{"formula": "Ba6AuScHf2Ti2O18", "sg": "No. 156", "xc": "r²SCAN", "formation energy per atom [eV per atom]": -3.11}
{"formula": "calcite-type iron borate", "xc": "r²SCAN+U", "calculated VBM–CBM gap [eV]": 2.63}
{"formula": "Mn3Fe4Pd", "sg": "No. 99", "xc": "r²SCAN", "formation energy per atom [eV per atom]": -0.01}
{"formula": "InCr2BS6", "sg": "No. 148", "xc": "r²SCAN+rVV10", "maximum magnetic moment on an individual atom [μB]": 2.67, "net magnetization [T]": 0.00, "min(E_non-FM) − E_FM [meV per magnetic atom]": -6}